Computed values

Calculations on shear displacement of 1/3[2-1-10] across the (01-10) slip plane in CoSn in P6/mmm (cut between adjacent atomic planes with a spacing of 1.51 Å) with r2SCAN meta-GGA (remark: not checked against measurements; an electronic state is unsure) yield a peak restoring shear stress from the GSFE curve, normal-only relaxation of 13.07 GPa.